Calculated properties

In experiments on SnCu2Te3 (phase not stated), the formation enthalpy is -0.205 eV/atom (298 K, EMF). SnCu2Te3 in No. 9 was studied in LDA (remark: doubtful: it includes the strain energy of another functional's geometry), where its formation energy equals 0.04 eV atom⁻¹.
Pd12W in No. 204 was studied in HSE06 (remark: doubtful: it includes the strain energy of another functional's geometry), where its formation energy equals -0.07 eV atom⁻¹.
Within LDA, Nb4MoTa3Hf4 in No. 107 (remark: doubtful: it includes the strain energy of another functional's geometry) is found to have a formation energy of 0.07 eV atom⁻¹.
Mg2KCsSbAs in No. 44 was studied in BEEF-vdW, where its formation energy equals -0.61 eV atom⁻¹.
NiTeO4 in No. 74 was studied in PBEsol (remark: not the ground state), where its formation energy equals -0.78 eV atom⁻¹.
Rh2MnSb in No. 139 was studied in MACE-MPA-0 (machine-learned potential), where its formation energy equals -0.37 eV atom⁻¹.
Within r2SCAN, InNi2PdSb in No. 156 is found to have a formation energy of -0.25 eV atom⁻¹.
AgRhTi4 in No. 123 was studied in r²SCAN+rVV10, where its formation energy equals -0.35 eV atom⁻¹.
Within HSE06+D3(BJ), V2Te3 in C2/m (remark: doubtful: it includes the strain energy of another functional's geometry) is found to have a formation energy of -0.35 eV atom⁻¹.
Bi2Ni2Sr3BaO12 in No. 115 was studied in r2SCAN, where its formation energy equals -1.90 eV atom⁻¹.
Within PBEsol, La7YO12 in Pm is found to have a formation energy of -3.41 eV atom⁻¹.
Within r2SCAN, CuAsO4 in I41md (remark: doubtful) is found to have a formation energy of -0.96 eV atom⁻¹.
GaRuSr2 in No. 160 was studied in r²SCAN+D3(BJ)-ATM, where its formation energy equals -0.21 eV atom⁻¹.
Within MACE-MPA-0 (machine-learned potential), HfRu6Zn in P-6m2 is found to have a formation energy of 0.00 eV atom⁻¹.
AgLa2Sr in No. 99 was studied in PET-OMAD-S (machine-learned potential) (remark: doubtful: it relaxed to a cell whose proportions differ from the given one's by over 8%), where its formation energy equals -0.13 eV atom⁻¹.
Sc2GeTe4 in No. 119 was studied in PET-OMat-S (machine-learned potential), where its formation energy equals -0.81 eV atom⁻¹.
Sr4CaS5 in I4/mmm was studied in optB88-vdW (remark: doubtful: it includes the strain energy of another functional's geometry), where its formation energy equals -2.45 eV atom⁻¹.
Within WC, K2IBr3 in No. 12 is found to have a formation energy of -1.46 eV atom⁻¹.
Al4GaB3P8 in No. 8 was studied in PBEsol, where its formation energy equals -0.26 eV atom⁻¹.
Within WC, CaGa2Al in Pnma (remark: doubtful: it includes the strain energy of another functional's geometry) is found to have a formation energy of -0.43 eV atom⁻¹.
Within HSE06, In3CoSc3Ge2 in No. 189 (remark: doubtful: it includes the strain energy of another functional's geometry) is found to have a formation energy of -0.50 eV atom⁻¹.
Within r²SCAN+rVV10, MgCdHgTe3 in Cm (remark: doubtful: it includes the strain energy of another functional's geometry) is found to have a formation energy of -0.55 eV atom⁻¹.
Within rVV10, PbBi2S4 in R-3m is found to have a formation energy of -0.55 eV atom⁻¹.
Rh4Co in C2/m was studied in LDA (remark: doubtful: it includes the strain energy of another functional's geometry), where its formation energy equals 0.07 eV atom⁻¹.
Sr2LaLuF10 in C2 was studied in PBEsol, where its formation energy equals -4.03 eV atom⁻¹.
Within HSE06, SnInSb in No. 186 (remark: doubtful: it includes the strain energy of another functional's geometry) is found to have a formation energy of 0.02 eV atom⁻¹.
Within PBEsol, Mg4TeS3 in Cm is found to have a formation energy of -1.23 eV atom⁻¹.
PtZr4Si in No. 124 was studied in r2SCAN, where its formation energy equals -0.80 eV atom⁻¹.
Within r²SCAN+rVV10, ZnNiRh4 in No. 12 is found to have a formation energy of -0.06 eV atom⁻¹.
AlPt3Mg2 in No. 65 was studied in HSE06 (remark: doubtful: it includes the strain energy of another functional's geometry), where its formation energy equals -1.09 eV atom⁻¹.
YNiAl4Ge2 in R-3m was studied in BEEF-vdW (remark: doubtful: it includes the strain energy of another functional's geometry), where its formation energy equals -0.46 eV atom⁻¹.
Within LDA, TlO4Br in No. 62 (remark: doubtful: it includes the strain energy of another functional's geometry) is found to have a formation energy of -0.15 eV atom⁻¹.